formula & system & theory & remark & Na–O distance for the scissile bond (attacked to departing atom) [Å] & distance between the attacked Na and the attacking H of the molecule [Å] & H(attacking)–H(transferred) distance [Å] & O···H distance (leaving atom to transferred atom) [Å] \\
\hline
Na$_{2}$Si$_{2}$O$_{5}$ (amorphous) & reaction Na-O + H2 → Na-H + H-O of one molecule with one Na-O bond, at one 2.34 Å bond picked for a low transition state and for a low product, with the attacked Na bonded to 4 O, and the leaving O to 1 Si and 3 Na at angles of 101°, 104° and 135° to the bond, with the molecule beside it, before it reacts & r²SCAN+rVV10 & a learned potential made the glass & 2.34 & 2.76 & 0.75 & 3.56 \\